1. Hf3Nb2Fe5Sb5 (space group Imm2): r2SCAN+Gutzwiller mass enhancement by the Gutzwiller approximation 1.16, root-mean-square local moment along one axis by the Gutzwiller approximation, on the most magnetic site 1.62 μB
2. murashkoite (iron(III) phosphide), bands: pbesol: PBEsol+Gutzwiller mass enhancement by the Gutzwiller approximation 1.20, electronic heat capacity coefficient γ by the Gutzwiller approximation, per formula unit 6.7 mJ/(mol K²), root-mean-square local moment along one axis by the Gutzwiller approximation, on the most magnetic site 1.58 μB
3. Sc<sub>2</sub>TiCoPd<sub>8</sub> (space group #123): r2SCAN+Gutzwiller mass enhancement by the Gutzwiller approximation 1.02
4. Ca3Lu2CrFe4C10 (space group Amm2): r2SCAN+Gutzwiller mass enhancement by the Gutzwiller approximation 1.16, root-mean-square local moment along one axis by the Gutzwiller approximation, on the most magnetic site 1.81 μB
5. Ni<sub>5</sub>Rh<sub>6</sub>Be<sub>5</sub> (space group #123): PBEsol+Gutzwiller mass enhancement by the Gutzwiller approximation 1.37, electronic heat capacity coefficient γ by the Gutzwiller approximation, per formula unit 47.8 mJ/(mol K²), root-mean-square local moment along one axis by the Gutzwiller approximation, on the most magnetic site 1.86 μB